r2SCAN+rVV10 predicts that ZrCp(NMe2)3 adsorbed on bare C54-TiSi2(001) (non-dissociative adsorption, θ = 0.64 nm⁻²) (remark: the thin slab distorts; the surface is metastable, as it has a lower form; at best metastable, as a reacted form is lower in r2SCAN+rVV10) has a shortest bond length between an Zr atom of the adsorbate and an Si atom of the surface of 2.78 angstrom, a shortest bond length between an N atom of the adsorbate and an Ti atom of the surface of 2.21 angstrom, a largest Δr(Zr–N) upon adsorption of 0.273 angstrom, a largest Δr(Zr–C) upon adsorption of 0.146 angstrom and a largest Δr(C–N) upon adsorption of 0.035 angstrom.

r2SCAN+rVV10 predicts that ZrCp(NMe2)3 adsorbed on bare Si(100), with buckled dimers (p(2×2)) (non-dissociative adsorption, θ = 0.85 nm⁻²) (remark: partly dissociated, with a bond stretched by over 18%) has a shortest bond length between an Zr atom of the adsorbate and an Si atom of the surface of 3.10 angstrom, a shortest bond length between an N atom of the adsorbate and an Si atom of the surface of 1.87 angstrom, a largest Δr(Zr–N) upon adsorption of 0.405 angstrom, a largest Δr(Zr–C) upon adsorption of 0.066 angstrom and a largest Δr(C–N) upon adsorption of 0.038 angstrom.